Computed values

[r2SCAN] RuSi [Pm-3m], in shear on (112) along [-1-11], other stresses relaxed: shear modulus (at small strain) = 128 GPa
[r2SCAN] GaP [F-43m], in shear on (111) along [11-2], other stresses relaxed: shear modulus (at small strain) = 48 GPa
[r2SCAN+rVV10] WS2 [P63/mmc], 2H polytype, in shear on (10-10) along [-12-10], other stresses relaxed: shear modulus (at small strain) = 99 GPa
[r2SCAN] GaSb [F-43m], in shear on (110) along [001], other stresses relaxed: shear modulus (at small strain) = 43 GPa
[r2SCAN] BAs [F-43m], in shear on (001) along [100], other stresses relaxed: shear modulus (at small strain) = 157 GPa
[r2SCAN] InP [P63mc], wurtzite structure, in shear on (0001) along [2-1-10], other stresses relaxed: shear modulus (at small strain) = 28.2 GPa
[r2SCAN] Ru [Fm-3m], in shear on (001) along [100], other stresses relaxed: shear modulus (at small strain) = 256 GPa